{"formula": "NiRuSi4", "sg": "R-3m, no. 166", "case": "8 GPa", "xc": "GGA-PBEsol", "lattice constant a [Å]": 3.801, "lattice constant c [Å]": 19.24, "density [g/cm³]": 5.631, "mean distance to the nearest neighbour [Å]": 2.319, "shortest distance from Ni to its first shell of neighbours [Å]": 2.291, "longest distance from Ni to its first shell of neighbours [Å]": 2.330}
{"formula": "ZrHfO4", "sg": "P21/m, no. 11", "case": "under uniaxial strain of -0.5% in the [100] direction", "xc": "GGA-PBEsol", "lattice constant a [Å]": 5.128, "lattice constant b [Å]": 3.572, "lattice constant c [Å]": 7.141, "density [g/cm³]": 8.472, "mean distance to the nearest neighbour [Å]": 2.066, "shortest distance from Hf to its first shell of neighbours [Å]": 2.059}
{"formula": "Ti2ZrHfO8", "sg": "Pmmm, no. 47", "xc": "GGA-PBE", "lattice constant a [Å]": 3.124, "lattice constant b [Å]": 6.733, "lattice constant c [Å]": 6.769, "density [g/cm³]": 5.755, "mean distance to the nearest neighbour [Å]": 2.018, "shortest distance from O to its first shell of neighbours [Å]": 1.985}
{"formula": "Al2AgTi", "sg": "P4/mmm, no. 123", "case": "3 GPa", "xc": "GGA-PBE", "lattice constant a [Å]": 4.085, "lattice constant c [Å]": 3.797, "density [g/cm³]": 5.495, "mean distance to the nearest neighbour [Å]": 2.789, "shortest distance from Ti to its first shell of neighbours [Å]": 2.789, "longest distance from Ti to its first shell of neighbours [Å]": 2.889}